First-principles data

An In atom (bonded to 6 O; to 5 O without the defect; 3.99 Å from the defect) at interstitial H (charge -1; as H on metal; nearest metals Zn at 1.7 Å, In at 2.2 Å, In at 2.2 Å, Ga at 2.9 Å and In at 3.3 Å) in amorphous InGaZnO4 of low density (4.75 g/cm³) was studied in HSE06 on r²SCAN geometries (remark: such values missed their lab check, which had only other elements; a learned potential made the glass; usually not the lowest form at this charge; includes a lasting rearrangement of the glass), where its C_Q (e²qQ/h) of ¹¹⁵In equals 298 MHz.